First-principles data

Calculations on TiF<sub>2</sub> on the Si-terminated (111) surface of C54-phase TiSi<sub>2</sub> with optB88-vdW//rev-vdW-DF2 (remark: the same calculation in rev-vdW-DF2 missed its lab check) yield a reaction energy of formation from solid titanium, gaseous HF and gaseous H<sub>2</sub> of -3.70 eV. Calculations on amorphous InGaZnO<sub>4</sub> containing an O_i defect (at a site where it rests at charge 0 as a peroxide ion, with O bonded to Ga at 1.85 Å, In at 2.28 Å, In at 2.29 Å, and O bonded to Zn at 1.96 Å, In at 2.22 Å, Fermi level at the conduction band minimum, against ½O2) with DD-PBE0 (remark: a learned potential made the glass; not checked against measurements, and a related check on crystals missed; a single hole may be bound too weakly; one site in one model) yield a defect formation energy E^f[X^q] for q = -1 of 0.29 eV. With r2SCAN+rVV10//rev-vdW-DF2, we obtain for atomic H coadsorbed with 7.8 preadsorbed CO per nm² on Ir(111) (cell cross-section 1.03 nm^2) (remark: the same calculation in rev-vdW-DF2 missed its lab check on clean surfaces) a formation energy referenced to gas-phase H<sub>2</sub> of -0.50 eV and a ΔE<sub>ads</sub> relative to the clean surface (positive = weaker adsorption) of 0.12 eV. With HSE06 (relaxed in HSE06), we obtain for nitrogen substituting for oxygen in amorphous indium gallium zinc oxide (In:Ga:Zn = 1:2:1) (E<sub>F</sub> = E<sub>CBM</sub>, chemical potentials from ½N<sub>2</sub> and ½O<sub>2</sub>, O site with bonds of 1.88 Å to Ga, 2.03 and 2.12 Å to Zn and 2.32 Å to In before substitution) (remark: a learned potential made the glass; not checked against measurements, and a related check on crystals missed; one site in one model) a defect formation energy E^f[X^q] for q = +1 of 6.00 eV, a defect formation energy E^f[X^q] for q = 0 of 4.81 eV and a defect formation energy E^f[X^q] for q = -1 of 3.14 eV. Calculations on Ru(CO)<sub>3</sub> on O-precovered Ru(0001) (7.9 O/nm²) (cell cross-section 1.02 nm^2) with optB88-vdW//rev-vdW-DF2 (remark: the same calculation in rev-vdW-DF2 missed its lab check on clean surfaces) yield an energy of formation from Ru(s), CH<sub>4</sub>(g), H<sub>2</sub>O(g) and H<sub>2</sub>(g) of 4.74 eV and a ΔE<sub>ads</sub> relative to the clean surface (positive = weaker adsorption) of 1.30 eV. With HSE06 (relaxed in HSE06), we obtain for F on O's site in amorphous In-Ga-Zn oxide (In:Ga:Zn = 1:1:2) (at an O site originally bonded to Zn at 1.97 Å, In at 2.12 Å, In at 2.17 Å, In at 2.30 Å, Fermi level at the conduction band minimum, against ½F2 and ½O2) (remark: a learned potential made the glass; not checked against measurements; one site in one model; includes a lasting rearrangement of the glass) a defect formation energy E^f[X^q] for q = -1 of -0.27 eV. With HSE06, we obtain for H_i defect in amorphous In-Ga-Zn oxide, cation ratio In:Ga:Zn = 2:3:1 (mean over sites, Fermi level at the conduction band minimum, against ½H<sub>2</sub>) (remark: a learned potential made the glass; not checked against measurements; some of its traps are shallow in r2SCAN, and may ionise in a larger cell) a defect formation energy E^f[X^q] for q = -1 of 0.61 eV. Calculations on Mo(HBr)(NH2)Br2 adsorbed on Mo/N-terminated β-Mo2N(001) with RPBE//rev-vdW-DF2 (remark: the same calculation in rev-vdW-DF2 missed its lab check; some starts fell apart, so it may be short-lived) yield an energy of formation from Mo(s), HBr(g), NH<sub>3</sub>(g) and H<sub>2</sub>(g) of -2.39 eV. Calculations on interstitial O in amorphous In-Ga-Zn oxide (In:Ga:Zn = 4:2:3) (at a site where it rests at charge 0 as a peroxide ion, with O bonded to Ga at 1.89 Å, Zn at 2.09 Å, and O bonded to Ga at 2.05 Å, Zn at 2.25 Å, In at 2.40 Å, Fermi level at the conduction band minimum, against ½O2) with DD-PBE0 (remark: a learned potential made the glass; not checked against measurements, and a related check on crystals missed; a single hole may be bound too weakly; one site in one model) yield a defect formation energy E^f[X^q] for q = -1 of 0.68 eV. With rev-vdW-DF2, we obtain for NBN on the (211) surface of rhodium (remark: this method missed its lab check) a ΔE<sub>form</sub> with NH<sub>3</sub>, BH<sub>3</sub> and H<sub>2</sub> gases as the energy reference of -1.22 eV. With rev-vdW-DF2, we obtain for Al(EtCp)(CH3) adsorbed on Al-terminated RuAl(100) (remark: this method missed its lab check) a reaction energy of formation from solid aluminum, gaseous CH<sub>4</sub> and gaseous H<sub>2</sub> of 6.47 eV. Calculations on ring-C6 adsorbed on Ni/Si-terminated NiSi(111) (ring-C6: a ring of bare carbon atoms) with optB88-vdW//rev-vdW-DF2 (remark: the same calculation in rev-vdW-DF2 missed its lab check; the surface itself rearranges) yield a formation energy relative to CH<sub>4</sub>(g) and H<sub>2</sub>(g) of 10.50 eV. With RPBE//rev-vdW-DF2, we obtain for SiCl on (110)-oriented tetragonal MoSi<sub>2</sub> with a mixed Mo/Si terminating layer (remark: the same calculation in rev-vdW-DF2 missed its lab check) a ΔE<sub>form</sub> with SiH<sub>4</sub>, HCl and H<sub>2</sub> gases as the energy reference of -1.12 eV. Calculations on a molecule of O<sub>2</sub> occupying an interstice in an amorphous oxide of In and Zn in the atomic ratio 2:1 (cavity-adjacent site, triplet η¹-O<sub>2</sub> when q = 0, terminal O not metal-coordinated, bound O at r(In–O) = 2.56 Å, E<sub>C</sub> − E<sub>F</sub> = 0, relative to O<sub>2</sub>(g)) with HISS (remark: a learned potential made the glass; not checked against measurements, and a related check on crystals missed; without dispersion; one site in one model) yield a defect formation energy E^f[X^q] for q = 0 of 1.34 eV, a defect formation energy E^f[X^q] for q = -1 of 0.64 eV and a defect formation energy E^f[X^q] for q = -2 of -0.23 eV. With rev-vdW-DF2, we obtain for Ti(NH<sub>2</sub>)(HI)I<sub>3</sub> on the N/Ti-terminated (100) surface of TiN (remark: this method missed its lab check; a pose with a barely broken bond is lower; some starts fell apart, so it may be short-lived) an energy of formation from Ti(s), HI(g), NH<sub>3</sub>(g) and H<sub>2</sub>(g) of -6.94 eV. With HSE06, we obtain for N on O's site in amorphous In-Ga-Zn oxide (In:Ga:Zn = 1:3:2) (at an O site originally bonded to Ga at 1.85 Å, In at 2.09 Å, In at 2.09 Å, Fermi level at the conduction band minimum, against ½N2 and ½O2) (remark: a learned potential made the glass; not checked against measurements, and a related check on crystals missed; a single hole may be bound too weakly; one site in one model) a defect formation energy E^f[X^q] for q = 0 of 4.74 eV. Calculations on a Si vacancy near the interface of pseudomorphic Si0.75Ge0.25 on Si(001) (0.7 Å into the Si0.75Ge0.25 from interface 1, at a site bonded to 1 Ge + 3 Si, Fermi level at the VBM of Si0.75Ge0.25, against Si) with HSE06 (remark: one site in one model; not checked against measurements) yield an E^f (q = +2) of 4.16 eV, an E^f (q = +1) of 3.95 eV, an E^f (q = 0) of 3.81 eV, an E^f (q = -1) of 4.29 eV and an E^f (q = -2) of 4.98 eV. With r2SCAN+rVV10//rev-vdW-DF2, we obtain for OCHC(O)O on the (111) surface of copper (remark: the same calculation in rev-vdW-DF2 missed its lab check) a ΔE<sub>form</sub> with H<sub>2</sub>O, CH<sub>4</sub> and H<sub>2</sub> gases as the energy reference of 4.22 eV. Calculations on the O-site N dopant in a-In<sub>2</sub>O<sub>3</sub> (fourfold oxygen site, In–O bonds of 2.06, 2.13, 2.21 and 2.44 Å before substitution, ε<sub>F</sub> at the CBM, ½N<sub>2</sub> and ½O<sub>2</sub> as references) with HSE06 (remark: a learned potential made the glass; not checked against measurements, and a related check on crystals missed; a single hole may be bound too weakly; one site in one model) yield a defect formation energy E^f[X^q] for q = 0 of 4.91 eV. Calculations on W(CO)<sub>4</sub> on the (110) surface of tungsten with r2SCAN+rVV10//rev-vdW-DF2 (remark: the same calculation in rev-vdW-DF2 missed its lab check) yield an energy of formation from W(s), CH<sub>4</sub>(g), H<sub>2</sub>O(g) and H<sub>2</sub>(g) of 4.44 eV. With DD-PBE0, we obtain for Cl on O's site in amorphous Ga-Zn oxide (Ga:Zn = 5:1) (at an O site originally bonded to Ga at 1.87 Å, Ga at 1.93 Å, Ga at 1.95 Å, Fermi level at the conduction band minimum, against ½Cl2 and ½O2) (remark: a learned potential made the glass; not checked against measurements; one site in one model; includes a lasting rearrangement of the glass) a defect formation energy E^f[X^q] for q = +1 of 3.87 eV and a defect formation energy E^f[X^q] for q = -1 of 2.88 eV. Calculations on SiFI on the Co/Si-terminated (100) surface of CoSi with r2SCAN+rVV10//rev-vdW-DF2 (remark: the same calculation in rev-vdW-DF2 missed its lab check; the slab's lower magnetic state isn't used) yield a formation energy relative to HF(g), SiH<sub>4</sub>(g), HI(g) and H<sub>2</sub>(g) of -3.57 eV. With HISS, we obtain for interstitial F in amorphous In-Zn oxide (In:Zn = 5:1) (at a site where it rests at charge -1 as a fluoride ion, with F bonded to In at 2.17 Å, Zn at 2.27 Å, Zn at 2.35 Å, Fermi level at the conduction band minimum, against ½F2) (remark: a learned potential made the glass; not checked against measurements; one site in one model) a defect formation energy E^f[X^q] for q = -1 of -3.03 eV. With HISS, we obtain for interstitial H near the interface of h-BN on monolayer MoS2 (0.5 Å into the h-BN from interface 1, bonded to 1 N at charge +1, bonded to 1 S at charge -1, Fermi level at the VBM of monolayer MoS2, against H2 molecules) (remark: one site in one model; not converged with the cell's size; not checked against measurements) an E^f (q = +1) of -0.82 eV and an E^f (q = -1) of 3.53 eV.